r2SCAN predicts that Bi<sub>2</sub>Pd<sub>9</sub>Zr in P4/mmm, tetragonal has a bulk elastic modulus of 150 GPa.